gold on an InGaAs2 (001) substrate / r²SCAN with HSE06 band edges (remark: this method failed a lab check: a barrier's change between two contacts on one III–V crystal; this method failed a lab check: a barrier's change between two nitrides or other such compounds on Si or Ge) / Ec − EF at the interface 0.0865 eV / EF − Ev at the interface 0.432 eV
platinum silicide on a zinc sulfide (001) substrate / r²SCAN with HSE06 band edges (remark: this method failed a lab check: a barrier's change between two contacts on one III–V crystal; this method failed a lab check: a barrier's change between two nitrides or other such compounds on Si or Ge) / Ec − EF at the interface 1.68 eV / EF − Ev at the interface 1.68 eV
Fm-3m Pd(111) on P63mc AlN(11-20) / r²SCAN+rVV10 with HSE06 band edges (remark: this method failed a lab check: a barrier's change between two metals on one substrate) / Ec − EF at the interface 3.41 eV / EF − Ev at the interface 2.24 eV
cubic platinum (111)/rhombohedral lanthanum aluminate (0001) stack / r²SCAN+rVV10 with HSE06 band edges (remark: this method failed a lab check: a barrier's change between two metals on one substrate) / Ec − EF at the interface 2.34 eV / EF − Ev at the interface 2.90 eV
Gd3Si5 on InP(110) / r²SCAN with HSE06 band edges (remark: this method failed a lab check: a barrier's change between two contacts on one III–V crystal; this method failed a lab check: a barrier's change between two nitrides or other such compounds on Si or Ge; 4f levels left out) / Ec − EF at the interface -0.0871 eV / EF − Ev at the interface 1.42 eV
tetragonal diplatinum silicide (112)/rhombohedral KNdS2 (10-14) stack / r²SCAN+rVV10 with HSE06 band edges (remark: this method failed a lab check: a barrier's change between two metals on one substrate; 4f levels left out) / Ec − EF at the interface 0.976 eV / EF − Ev at the interface 2.10 eV
Fm-3m Al(110) on R-3m BaSiF6(11-20) / r²SCAN+rVV10 with HSE06 band edges (remark: this method failed a lab check: a barrier's change between two metals on one substrate) / Ec − EF at the interface 3.32 eV / EF − Ev at the interface 7.00 eV
thallium (10-10) contact to 1L-MoS2 / r²SCAN+rVV10 with HSE06 band edges (remark: this method failed a lab check: a barrier's change between two contacts, against spectra) / Ec − EF at the interface 0.249 eV / EF − Ev at the interface 1.83 eV
niobium diselenide contact to 1L-phosphorene / r²SCAN+rVV10 with HSE06 band edges (remark: this method failed a lab check: a barrier's change between two contacts, against spectra) / Ec − EF at the interface 1.32 eV / EF − Ev at the interface 0.201 eV
tetragonal NbGa3 (001)/cubic magnesium oxide (100) stack / r²SCAN+rVV10 with HSE06 band edges (remark: this method failed a lab check: a barrier's change between two metals on one substrate) / Ec − EF at the interface 3.52 eV / EF − Ev at the interface 3.17 eV
I41md NbP(101) on R-3c InF3(01-12) / r²SCAN+rVV10 with HSE06 band edges (remark: this method failed a lab check: a barrier's change between two metals on one substrate) / Ec − EF at the interface 0.701 eV / EF − Ev at the interface 5.74 eV
Pnma PtSi(100) on Fm-3m MgO(100), fit 2 / r²SCAN+rVV10 with HSE06 band edges (remark: this method failed a lab check: a barrier's change between two metals on one substrate) / Ec − EF at the interface 3.12 eV / EF − Ev at the interface 3.58 eV